PBE+D3(BJ) predicts that a neutral W monovacancy (next to 6 S) in ordered WS1.5Se0.5 (space group No. 160) (supercell size: 24 atoms, reference: pure elements) has a defect formation energy of 6.36 eV. PET-OMat-S (machine-learned potential) gives a neutral Sb-on-Se antisite in SbTaS2Se2 (space group P-6m2) (24-atom cell, from the pure elements) (remark: doubtful: it includes the strain energy of another functional's geometry) a defect formation energy of 1.42 eV.